Computed values

r2SCAN+rVV10 gives Mg2Ge2AsP3 in C2, no. 5 a bulk modulus of 70 GPa.